DFT results

compound, system, functional, remark, result
tetragonal strontium titanium oxide, "Ru atom occupying a Ti lattice site, charge +2, spin 1, about C1 symmetry, nucleus: O with 1 Ti at 1.96 Å, 1 Ru at 1.97 Å and 2 Sr at 2.72 to 2.76 Å, 1.97 Å from the atom with the most spin", HSE06 hybrid DFT, some of the distortion may be the host's own, a_iso(¹⁷O) -1.32 MHz; A_dip(¹⁷O) (A∥ = A_iso + 2A_dip) 3.84 MHz; ¹⁷O C_Q -4.50 MHz; η_Q 0.02; net unpaired spin inside the atomic Voronoi polyhedron 0.088 electrons; s-orbital spin population in the atom's PAW sphere 0.001 electrons
polar orthorhombic (Pca21) ZrO2 with Zn on 3.12% of the cation sites and compensating vacancies on 1.56% of the O sites, "Zr31ZnO63 SQS supercell, one configuration, matched to the polar phase's (001) plane at +2% biaxial strain, own lowest-energy orientation", DFT-LDA, not checked against measurements, "pseudocubic lattice parameter, shortest axis 4.948 Å; intermediate pseudocubic lattice constant 5.114 Å; maximum pseudocubic lattice parameter 5.310 Å"
"a single Na adatom on Si(100)-(2×1), with one H on each dimer atom", -, transition-state theory on rev-vdW-DF2 with r2SCAN+rVV10's prefactor, "the same calculation in r2SCAN+rVV10 missed its lab check on barriers; only a scale, as the barrier is under 3 kT", k_hop per path along the easiest direction (T = 250 °C) 9.3e+10 s⁻¹; k_hop per path along the easiest direction (T = 400 °C) 1.5e+11 s⁻¹
bilayer of H-MoSTe (Te-Mo-S from the bottom) on H-MoSTe (S-Mo-Te from the bottom) in AbA CbC stacking, "stacking order: bottom → top, anions: uppercase", rev-vdW-DF2, not checked against measurements; sensitive to the choice of valence shells, ΔE relative to AbA BaB stacking 51.78 meV per unit cell; interlayer spacing d (between the facing atomic planes) 3.807 Å
amorphous In2O3, "O atom (neighbours In at 2.05 Å (which has 4 O), In at 2.14 Å (4 O), In at 2.24 Å (6 O), In at 2.51 Å (6 O); 1.92 Å from the defect) at an O vacancy with one H 3.8 Å away (charge -1; as H on metal; the missing O was bonded to 3 In; the metals nearest to the vacant site are In at 1.8 Å, In at 1.9 Å, In at 2.2 Å, In at 3.5 Å and In at 3.5 Å)", r2SCAN meta-GGA, "such values missed their lab check; a learned potential made the glass; it may ionize in a larger cell; metals trap two of the electrons, and in HSE06 such forms are almost never as stable as charge +1", ¹⁷O quadrupole coupling constant (C_Q) 3.90 MHz; asymmetry parameter η of the electric field gradient tensor 0.33
amorphous In-Ga-Zn-O (In:Ga:Zn = 2:1:3), "O atom (bonded to 1 In and 3 Zn; 3.31 Å from the defect) at an O vacancy (charge 0; the missing O was bonded to 1 In, 1 Ga and 1 Zn; nearest metals Ga at 1.7 Å, Zn at 1.7 Å, In at 2.2 Å, In at 3.0 Å and Zn at 3.3 Å)", r2SCAN meta-GGA, such values missed their lab check; a learned potential made the glass, ¹⁷O quadrupole coupling constant (C_Q) -1.52 MHz; asymmetry parameter η of the electric field gradient tensor 0.66
free-standing (110) slab of tetragonal (P42/nmc) ZrO2 with 6 cation layers, "reference cell for hkl: 3.6 × 3.6 × 5.2 Å, adsorbate loading per face: 1 HCl per 26 Å²", r2SCAN+rVV10, not checked against measurements; it may have no barrier to the lower form; sensitive to the arrangement of H; only metastable, average bond length of OH bonded to 2 cations on the surface with the higher vacuum level 2.09 Å; ⟨q_Bader⟩ for OH coordinated by 2 cations on the higher-E_vac surface -0.65 e
"one Sn adatom at the A step of Ag(111), the step with a square microfacet", -, GGA-PBEsol, -, energy at the lower step edge relative to the terrace -0.860 eV
formation of [Ir(CH3N5)(OH)(H2O)4]²⁺ from [Ir(H2O)6]³⁺ and CH2N5⁻ in aqueous solution with release of H2O, "ligand, in any protonation state: 5-aminotetrazolate", ωB97M-V/C-PCM//B3LYP-D4 with no outer waters, the same calculation in ωB97M-V/SMD missed its lab check, log10 of the stability constant at 25 °C 31.3
amorphous Ga-Zn oxide (Ga:Zn = 5:1), "O atom (bonded to 3 Ga; 2.38 Å from the defect) at interstitial H (charge +1; as a hydroxyl; nearest metals Ga at 2.4 Å, Ga at 2.4 Å, Ga at 2.5 Å, Ga at 2.9 Å and Zn at 3.1 Å)", r2SCAN meta-GGA, "not checked against measurements; a learned potential made the glass; without the cell's charged background, about 0.2 eV higher per unit of positive charge; with the core hole its sign may differ", "O 1s binding energy shift in the initial-state approximation, relative to the O mean in the pristine film 0.50 eV; initial-state O 1s core-level binding energy shift relative to the same atom in the defect-free structure 0.20 eV"
the reaction Ni(acac)2* → Ni(acac)* + acac* on Ni/Si-terminated NiSi(111) precovered with 5.2 Cl per nm², "1.54 nm² cell, acac: acetylacetonate", harmonic transition-state theory on r2SCAN+rVV10//rev-vdW-DF2, "the same calculation in rev-vdW-DF2 missed its lab check on clean surfaces' barriers; the layer rearranges into a higher form than its reference, and a lower one may exist; the search may have missed a lower arrangement of the layer; a lower path may have been missed; any barrier to entering the layer is left out; the saddle is mainly another motion than the bond's breaking; may be too fast, as any rise to the separated fragments isn't counted; DFT didn't follow the whole path", "log10 of the reactive sticking coefficient at 300 °C, neglecting site blocking by the layer 0.0"
bare monoclinic-phase HfO2 (001) substrate, "C atom (in C2H5; bonded to 2 H and C, and to Hf of the surface) of reacted AlEt3 (split into C4H10Al (on Hf and O) and C2H5 (on Hf)), surface coverage 0.95 nm⁻²", r2SCAN on r2SCAN+rVV10 geometries, "the surface is metastable, as it has a lower form; other products may be lower", "Q_Bader of C (ground state) -0.49 e; Bader charge on C in the core-hole state, including the charge of the hole -1.23 e; increase in the adsorbate's Bader electron population with the core hole (an overestimate of the charge transfer) 0.27"
the product complex of the gas-phase abstraction Ta(CH3O)5 + OH → Ta(CH3O)4(HCHO) + H2O, doublet, PW6B95-D3(BJ)//ωB97X-D3(BJ), not checked against measurements, 298 K enthalpy referenced to the isolated reactants -150.0 kJ mol⁻¹
rocksalt-structured Al0.75Sc0.25N with 4.17% of its cation sites taken by Mg and 4.17% by Zr, "cell and ions relaxed to zero stress, single Al32Sc12Zr2Mg2N48 SQS cell", r2SCAN meta-GGA, the same calculation in r2SCAN+rVV10 missed its lab check, relative energy with respect to the wurtzite phase 170.3 meV per formula unit
cubic gallium monophosphide, "Mn atom occupying a Ga lattice site, charge 0, spin 2, about C3v symmetry, nucleus: Mn with 4 P at 2.40 to 2.42 Å, part of the defect and with the most spin", HSE06 hybrid DFT, -, net unpaired spin inside the atomic Voronoi polyhedron 4.439 electrons; s-orbital spin population in the atom's PAW sphere 0.038 electrons; PAW-sphere p spin population of the atom 0.053 electrons; d-orbital spin population in the atom's PAW sphere 4.089 electrons
the reaction Pt(CH3)3(Cp)* + H* → Pt(CH3)2(Cp)* + CH4* on Si-terminated PtSi(011) (axes b < a < c) precovered with 2.5 H per nm², 1.58 nm² cell, harmonic transition-state theory on r2SCAN+rVV10//rev-vdW-DF2, "the same calculation in rev-vdW-DF2 missed its lab check on clean surfaces' barriers; may be too fast, as any rise to the separated fragments isn't counted", "log₁₀(k_1/s⁻¹), forward step, per site with θ = 1 for each adsorbed reactant, T = 200 °C 0.9; log₁₀(k_1/s⁻¹), forward step, per site with θ = 1 for each adsorbed reactant, T = 300 °C 2.9; log₁₀(k_1/s⁻¹), forward step, per site with θ = 1 for each adsorbed reactant, T = 400 °C 4.3"
the aqueous cleavage of the Si-O bond of Si(OSiH3)(OH)2-OSiH3 (a cluster model of SiO2) by HF2⁻, "2 further explicit waters, etchant at 1 mol/L, associative path", r2SCAN-D4/SMD//B3LYP-D4, this method missed its lab check, "effective activation Gibbs energy at 25 °C (maximum rise above the lowest preceding minimum, reactants included) 45.2 kJ mol⁻¹; log10 of the per-bond transition state theory rate in s⁻¹ at 25 °C in 1 M etchant 4.9"
"ScF3(100), fivefold site", "reaction Sc(CF3COO)3* → Sc vacancy + Sc(CF3COO)3(g) at a top Sc atom (originally bonded to 5 F), lateral cell area of 1.62 nm²", rev-vdW-DF2//r2SCAN+rVV10, not checked against measurements; a state may be metastable; includes a rearrangement of the surface; the vacancy's form may be peculiar to r2SCAN+rVV10, E_des of the etch product 5.33 eV
otherwise bare GaN(10-10), "reaction N2H4(g) + H* → N2H3* + H2(g) (exchange with a surface group; the molecule's H atom bonds to the surface group's H atom, and the rest of the molecule stays on the surface) at a surface Ga atom, 1.32 nm² slab cell", HSE06-D3(BJ)//r2SCAN+rVV10, not checked against measurements, ΔE‡ measured from the infinitely separated reactants -0.02 eV; reverse activation barrier measured from the adsorbed final state 0.61 eV
substitutional Ru on an W site at the coincidence interface between tetragonal WSi2(110) and Si-terminated cubic 3C-SiC(111), "area per solute 0.71 nm², supercell with 4:9 surface cells, rotation angle 0.2°, in-plane strains in SiC of -1.7% and -2.5%", r2SCAN meta-GGA, "not checked against measurements; an idealized interface, with no sites tried inside the SiC", "fracture-surface segregation energy of a substitutional solute relative to bulk WSi2, solute on the WSi2 side (negative if bound) -2.23 eV"
interstitial H in the GeO2/Ge(001) interface region, "0.1 Å into the Ge from interface 2, bonded to 1 O at charge +1, bonded to 1 O at charge -1, Fermi level at the VBM of Ge, against H2 molecules", HISS, one site in one model; not checked against measurements, ΔH_f (q = +1) -0.22 eV
W replacing Hf near the interface of amorphous HfO2 on a single WSe2 layer, "3.4 Å deep in the a-HfO2 layer measured from interface 1, bonded to 6 O", HSE06+D3(BJ), one site in one model, "integrated spin density in charge state 0 2 Bohr magnetons; nearest-neighbour distance of the W atom (W–O), q = 0 1.966 Å; net atomic charge on the W atom from IAO population analysis, charge state 0 1.55 e; highest Hirshfeld atomic spin density, on W, q = 0 1.46 Bohr magnetons"
short-circuited CoSi2(001)/ZrO2(001)/CoSi2(001) capacitor with a ferroelectric Pca2_1 film and Co-terminated electrodes, "8 cation planes thick, fluorite-type CoSi2 strained to fit the film, abrupt single-domain model, polarization counted from cubic fluorite, polarized from bottom to top, with one O moved from the film's outermost layer into the electrode at the top interface, one per 53 Å², neutral cell, planes counted from the interface that the polarization points away from", r2SCAN+rVV10, not checked against measurements, DOS at the Fermi level in cation layer 7 0.013 per eV per cation; DOS at the Fermi level in cation layer 8 0.13 per eV per cation
reaction Zr(MeCp)* → Zr(cyclo[C(CH3)CHCCHCH])* + H* on Al-terminated D023-ZrAl3(110), -, harmonic transition-state theory on optB88-vdW//rev-vdW-DF2, the same calculation in rev-vdW-DF2 missed its lab check on barriers, "log10 of the forward rate constant in s⁻¹ at 200 °C -5.5; log10 of the forward rate constant in s⁻¹ at 300 °C -2.4; log10 of the forward rate constant in s⁻¹ at 400 °C -0.2; log₁₀(k_−1/s⁻¹), reverse step, per site with θ = 1 for each reacting adsorbate, T = 300 °C 2.4"